First-principles data

formula; case; method; remark; effective coordination number averaged over Si sites; average nearest-neighbor bond length of Si [Å]; mean net atomic charge of Si from Bader analysis [e]; mean per-bond change in bond vector at large distances from the dopants [Å]
antipolar o-Hf0.5Zr0.5O2 (001) film (Pbca, freestanding, 6 cation layers thick); indexed on a 10.0 × 5.2 × 5.1 Å cell, Hf and Zr in alternate planes, bare, doped with 1 Si for Hf per 53 Å² cell, dopants in the outermost cation layer; r²SCAN+rVV10; not checked against measurements; 3.9; 1.633; 3.21; 0.02